DFT results

r2SCAN meta-GGA predicts that VFe14Ge (Cmmm, orthorhombic) has a Drude plasma frequency of 3.66 eV, a root-mean-square Fermi velocity of 3.28 ×10⁵ m/s, a λ × ρ0 of 14.8 ×10⁻¹⁶ Ω m², a minimum plasma energy ħω_p of 3.48 eV, a largest principal plasma frequency of 3.80 eV and a best-axis ρλ of 14.0 ×10⁻¹⁶ Ω m².